Calculated properties

crystal, symmetry, case, functional, remark, result
diffusion of the pair of substitutional Cu and a vacancy on Ru sites along the Σ3 (112)[1-10] symmetric tilt grain boundary in CsCl-type RuAl, -, -, DFT-r2SCAN, not checked against measurements; a path might leave an antisite behind, "migration activation energy E_a,m parallel to [111̄] 2.96 eV; excess migration barrier over bulk for the easiest direction 0.08 eV; migration barrier in the easiest direction minus the bulk's, plus the segregation energy -0.21 eV"
interstitial-mechanism diffusion of B along the Σ5 (210)/[001] symmetric tilt grain boundary of NiAl (CsCl type), -, -, RPBE, not checked against measurements, "migration activation energy E_a,m parallel to [001] 1.37 eV; migration activation energy E_a,m parallel to [12̄0] 2.01 eV; excess migration barrier over bulk for the easiest direction 1.19 eV; migration barrier in the easiest direction minus the bulk's, plus the segregation energy -1.62 eV"
RuSi, Pm3̄m, Ge interstitial migration, optB86b-vdW on r2SCAN geometries, not checked against measurements, "activation energy for migration within the (100) plane 0.76 eV; migration barrier in all three dimensions 0.76 eV; solution energy at the highest saddle point, relative to bulk Ge 7.72 eV; energy cost of the true interstitial over the most stable form, where it replaces a host atom on its site 0.57 eV; direct interstitial hopping barrier (no intermediate substitutional configuration) 0.47 eV"
diffusion of the interstitial N along the Σ3 (112)[1-10] symmetric tilt grain boundary in L12 Al3Sc, -, -, RPBE, not checked against measurements, "migration activation energy E_a,m parallel to [11̄0] 1.12 eV; migration activation energy E_a,m parallel to [111̄] 1.47 eV; excess migration barrier over bulk for the easiest direction 0.22 eV; migration barrier in the easiest direction minus the bulk's, plus the segregation energy -0.62 eV"
WSi2, I4/mmm, "Os migration by the vacancy mechanism, on W's site, paired with a vacancy of W", optB86b-vdW on r2SCAN geometries, not checked against measurements; an upper bound; activation energies built on it missed their lab check, "activation energy for migration within the (001) plane 6.50 eV; E_m (3D), upper bound 8.33 eV; highest saddle-point energy for solute jumps, relative to the most stable solute–vacancy pair 5.24 eV"
diffusion of the pair of substitutional C and a vacancy on Si sites along the (131) twin boundary in C54 TiSi2, -, with a the shortest axis and c the longest, RPBE, not checked against measurements, "migration activation energy E_a,m parallel to [101̄] 1.32 eV; migration barrier in the plane, perpendicular to [101̄] 1.77 eV; excess migration barrier over bulk for the easiest direction 0.21 eV; migration barrier in the easiest direction minus the bulk's, plus the segregation energy -1.37 eV"
TaB₂, P6/mmm, "vacancy-mediated migration of Ge, on Ta's site, paired with a vacancy of Ta", RPBE on r2SCAN geometries, not checked against measurements; activation energies built on it missed their lab check, "activation energy for migration within the (001) plane 4.45 eV; E_m (3D), upper bound 7.57 eV; highest saddle-point energy for solute jumps, relative to the most stable solute–vacancy pair 0.94 eV"
TiC, Fm3̄m, vanadium interstitial migration, RPBE on r2SCAN geometries, not checked against measurements, "migration barrier in all three dimensions 0.91 eV; solution energy at the highest saddle point, relative to bulk V 7.37 eV"
rutile GeO2, P42/mnm, "Ta migration by the vacancy mechanism, path: the lowest for long-range travel along one line, on Ge's site, paired with a vacancy of Ge, charge -3", DFT-PBEsol, not checked against measurements, "barrier height for migration 3.87 eV; activation volume for migration (positive when the barrier increases with pressure) 7.6 Å³; strain derivative of the migration barrier for biaxial strain in the (001) plane (tensile positive) -162 meV/%; minimum strain derivative of the migration barrier over orientations, uniaxial stress along [100] (tensile strain positive) -51 meV/%; maximum strain derivative of the migration barrier over orientations, uniaxial stress along [100] (tensile strain positive) -29 meV/%"
diffusion of the interstitial N in bulk θ-CuAl2, -, -, rev-vdW-DF2, the same calculation in r2SCAN missed its lab check, migration energy (E_m) 1.53 eV
Pd₂Si, P6̄2m, Co interstitial migration, optB86b-vdW on r2SCAN geometries, "not checked against measurements; the whole cell distorts, so it may depend on the cell's size", "migration barrier in all three dimensions 1.67 eV; solution energy at the highest saddle point, relative to bulk Co 2.84 eV"
rhombohedral LaAlO₃, -, "F–vacancy pair moving on the O sublattice, path: the lowest for long-range travel, charge +1", DFT-PBEsol, the pair may not be bound; an unconfirmed saddle; not checked against measurements, barrier height for migration 2.83 eV
Mo₂N, I4₁/amd, Ge interstitial migration, optB86b-vdW on r2SCAN geometries, "not checked against measurements; the host's order may not be its lowest; the perfect host can distort, which makes this less sure; a lower, disordered structure isn't counted", "activation energy for migration within the (001) plane 2.13 eV; migration barrier in all three dimensions 2.67 eV; solution energy at the highest saddle point, relative to bulk Ge 5.92 eV"
Hf, P6₃/mmc, "vacancy-mediated migration of Na, on Hf's site, paired with a vacancy of Hf", RPBE on r2SCAN geometries, not checked against measurements, "migration barrier in all three dimensions 1.02 eV; highest saddle-point energy for solute jumps, relative to the most stable solute–vacancy pair 0.40 eV; E_b(solute–vacancy), with E_b > 0 for attraction 0.19 eV"
Rh, Fm-3m, "Y migration by the vacancy mechanism, on Rh's site, paired with a vacancy of Rh", PBEsol on r2SCAN geometries, not checked against measurements, "migration barrier in all three dimensions 1.98 eV; highest saddle-point energy for solute jumps, relative to the most stable solute–vacancy pair 0.41 eV; E_b(solute–vacancy), with E_b > 0 for attraction 0.56 eV"
diffusion of the Si vacancy along the coincidence interface of C54 TiSi2(001) with N-terminated wurtzite AlN(000-1), -, "matched at 4:9 surface cells, rotated by 0.1°, AlN strained by 2.5% and 1.9%, with a the shortest axis and c the longest", RPBE, the same calculation in r2SCAN missed its lab check; an idealized interface, "migration activation energy E_a,m parallel to [110] 1.22 eV; migration barrier in the plane, perpendicular to [110] 1.22 eV; excess migration barrier over bulk for the easiest direction 0.81 eV; migration barrier in the easiest direction minus the bulk's, plus the segregation energy -1.05 eV"